DFT results

Calculations on the (001) tetragonal titanium silicide Ti3Si2 surface [P4/mbm, tetragonal] (slab: large) with BEEF-vdW, on RPBE's structures yield an adsorption energy of H by BEEF-vdW of -1.04 eV.